Simulation summary

Task: estimate the r2SCAN, static, by perturbation theory result for benitoite (BaTiSi3O9).
Answer: largest static d for like polarisations 0.92 pm/V and powder-averaged static d 0.63 pm/V

Q: What does r2SCAN give for MgHg2CdTe4 (I-42m)?
A: The lattice thermal conductivity along a at 300 K by the Boltzmann equation in r2SCAN is 0.88 W/(m K), the lattice thermal conductivity along b at 300 K by the Boltzmann equation in r2SCAN is 0.88 W/(m K), the lattice thermal conductivity along c at 300 K by the Boltzmann equation in r2SCAN is 0.62 W/(m K), the free path beyond which half of the heat is carried at 300 K by the Boltzmann equation in r2SCAN is 18.3 nm, the mean lattice thermal conductivity with one isotope of each element at 300 K by the Boltzmann equation in r2SCAN is 0.79 W/(m K) and the share of the heat-carrying phonons' scattering that is by four-phonon collisions at 300 K by the Boltzmann equation in r2SCAN is 34.5 %.

Task: estimate the r2SCAN result for B2 ScAg.
Answer: phonon-limited resistivity at 300 K along the best direction in r2SCAN 20.42 μΩ cm

Q: What does HSE06 give for InSnO3 (P-31m)?
A: The calculated band gap is 2.38 eV.

Q: What does r2SCAN with the coupling to phonons give for NdRhCu (Pnma) (spin-orbit: if heavy)?
A: The Sommerfeld coefficient γ in r2SCAN, with any correction for spin-orbit coupling is 3.65 mJ/(mol K²).

Task: estimate the r2SCAN result for the (0001) facet of LiAsTeO6 (P-31c).
Answer: surface energy 0.26 J/m²

When RuMo2Se4 (Chevrel phase, R-3) is measured, the band gap is 1.3 eV.
Task: estimate the HSE06 result for RuMo2Se4 (P-1).
Answer: calculated band gap 0.86 eV

Q: What does Boltzmann equation in r2SCAN+rVV10 give for Ga2BiSb (I-42d) (remark: without scattering by electrons)?
A: The ratio of the best direction's lattice thermal conductivity to the worst's at 300 K by the Boltzmann equation in r2SCAN is 1.16, the lattice thermal conductivity in its worst direction at 300 K by the Boltzmann equation in r2SCAN is 12.31 W/(m K) and the mean lattice thermal conductivity in r2SCAN with dispersion forces at 300 K is 13.64 W/(m K).

Task: estimate the HSE06 result for BiMg2FeO6 (R3).
Answer: calculated least direct gap 2.51 eV and calculated band gap with spin-orbit coupling 2.54 eV

Task: estimate the r2SCAN, for the best-conducting or the mean polarisation result for Sc2MgGa2 (P4/mbm) (remark: above a zero of ε1 at 1.82 eV that is too damped to count).
Answer: energy of the lowest plasmon for the best-conducting or the mean polarisation 13.90 eV

Task: estimate the r2SCAN+D4 result for the (0001) facet of Y2SiI2 (R-3m).
Answer: surface energy 0.08 J/m²

Q: What does Boltzmann equation in r2SCAN give for Ga4SnSb2Te (I-42m)?
A: The share of the lattice thermal conductivity that is tunnelling between modes at 300 K by the Boltzmann equation in r2SCAN is 0.89 %, the ratio of the best direction's lattice thermal conductivity to the worst's at 300 K by the Boltzmann equation in r2SCAN is 1.13, the lattice thermal conductivity in its worst direction at 300 K by the Boltzmann equation in r2SCAN is 12.49 W/(m K), the mean width of the phonons, as a share of their frequency, at 300 K by the Boltzmann equation in r2SCAN is 0.71 % and the mean lattice thermal conductivity at 300 K by the Boltzmann equation in r2SCAN is 13.53 W/(m K).